β-phase Si3N4 (0001) surface with areal densities of 6.0 NH2/nm² and 6.0 NH/nm², band of the scissor of NH2 bonded to Si (3 modes per cell) at the reacting site after the step N-H* + HfBr4 → N-HfBr3* + HBr, in-plane cell area of 1.5 nm² | GGA-PBEsol (remark: not checked against measurements; the product may have lower forms; rough, from few k-points) | integrated IR absorption intensity per cell, summed over both in-plane polarisations 76 km/mol
pristine Ir(111), band of the bend of CH bonded to two C and Ru (mixed with the rock of CH2 bonded to two C; the 4th highest in wavenumber of 5 such; 8 modes per cell) at the reacting site after the step Ru(EtCp)2 → C14H17Ru* + H* (Ru(EtCp)2 dissociates at a C-H bond of an ethyl's CH3), in-plane cell area of 1.0 nm² | rev-vdW-DF2 (remark: not checked against measurements; the product may have lower forms) | out-of-plane IR intensity per cell 7.3 km/mol
OH-terminated α-cristobalite SiO2(101) with 4.9 single Si-OH groups per nm², band of the rock of CH3 bonded to C (the higher in wavenumber of 2 such; 2 modes per cell) at the reacting site after the step O-H* + Hf(MeCp)2Me(OMe) → O-Hf(MeCp)2Me* + MeOH, in-plane cell area of 1.6 nm² | rev-vdW-DF2 (remark: not checked against measurements; the product may have lower forms) | out-of-plane IR intensity per cell 22 km/mol
amorphous HfO2 surface carrying 6.7 × 10¹⁴ OH/cm², band of the bend of OH bonded to two Hf (the 3rd highest in wavenumber of 4 such; one mode per cell) at the reacting site before the step O-H* + HfCl4 → O-HfCl3* + HCl, in-plane cell area of 1.2 nm² | GGA-PBEsol (remark: not checked against measurements; one small patch, and a learned potential made the glass) | out-of-plane IR intensity per cell 30 km/mol
Si(001)-2×1 surface without adsorbates, band of the wag of GeH2 bonded to Ge (mixed with the wag of H bonded to Ge and Si; the higher in wavenumber of 2 such; one mode per cell) at the reacting site after the step Ge2H6(g) → Ge2H5* + H* (at the two atoms of one dimer (bare Ge and bare Ge)), in-plane cell area of 2.4 nm² | GGA-PBEsol (remark: not checked against measurements; the product may have lower forms) | out-of-plane IR intensity per cell 18 km/mol
Ge(111), with one H on each top Ge atom, band of the skeletal bend at Hf bonded to Ge and three N (mixed with the skeletal bend at N bonded to two C and Hf; torsion of CH3 bonded to N; one mode per cell) at the reacting site after the step Ge-H* + Hf(NMe2)4 → Ge-Hf(NMe2)3* + HNMe2, 1.2 nm² cell | r²SCAN+rVV10 (remark: not checked against measurements; the product may have lower forms) | out-of-plane IR intensity per cell 11 km/mol
zinc-blende ZnS(110), with one H2S for each top Zn, a third of them split into SH and H, band of the S-H stretch of weakly hydrogen-bonded SH2 bonded to Zn (the 3rd highest in wavenumber of 4 such; one mode per cell), 1.2 nm² cell | rev-vdW-DF2 (remark: not checked against measurements) | out-of-plane IR intensity per cell 16 km/mol
hydroxylated monoclinic ZrO2(-111), with 4.5 bridging OH per nm², band of the O-H stretch of hydrogen-bonded OH bonded to two Zr (one mode per cell) at the reacting site before the step O-HfCl3* + H2O → O-HfCl2(OH)* + HCl (earlier: HfCl4 binds at O-H and loses Cl as HCl), 1.3 nm² cell | GGA-PBEsol (remark: not checked against measurements) | out-of-plane IR intensity per cell 59 km/mol
bare Ru(0001), band of the symmetric N-H stretch of NH2 bonded to two Ru (2 modes per cell) at the reacting site after the step N2H4 → NH2* + NH2* (N2H4 dissociates at its N-N bond), 1.0 nm² cell | GGA-PBEsol (remark: not checked against measurements; the product may have lower forms) | out-of-plane IR intensity per cell 1.3 km/mol
pristine Mo(110), band of the antisymmetric deformation of CH3 bonded to Mo and Si (the higher in wavenumber of 2 such; 2 modes per cell) at the reacting site before the step F* + SiMe3* → SiMe3F (earlier: SiMe3F dissociates at its bond to F), in-plane cell area of 1.1 nm² | r²SCAN+rVV10 (remark: not checked against measurements) | out-of-plane IR intensity per cell 0.3 km/mol
AlN(10-10), with one OH on each top Al and one H on each top N, band of the C-H stretch of CH3 bonded to N (the highest in wavenumber of 3 such; one mode per cell) at the reacting site after the step O-H* + Hf(NMe2)4 → O-Hf(NMe2)3* + HNMe2, 0.9 nm² cell | rev-vdW-DF2 (remark: not checked against measurements; the product may have lower forms) | out-of-plane IR intensity per cell 1.2 km/mol
fluorinated α-Al2O3(1-102), with 8.2 terminal F and 8.2 bridging F per nm², band of the skeletal bend at Al bonded to three F and three O (mixed with the motion of the slab's own bonds; Al-F stretch of F bonded to three Al; 2 modes per cell), 1.2 nm² cell | GGA-PBEsol (remark: not checked against measurements; less sure, as it couples to atoms that were held; rough, from few k-points) | integrated IR absorption intensity per cell, summed over both in-plane polarisations 380 km/mol
amorphous InGaZnO4 surface carrying 6.9 × 10¹⁴ OH/cm², band of the bend of OH bonded to Ga and In (one mode per cell) at the reacting site before the step O-H* + ZnEt2 → O-ZnEt* + C2H6, in-plane cell area of 1.2 nm² | rev-vdW-DF2 (remark: not checked against measurements; one small patch, and a learned potential made the glass) | out-of-plane IR intensity per cell 7.0 km/mol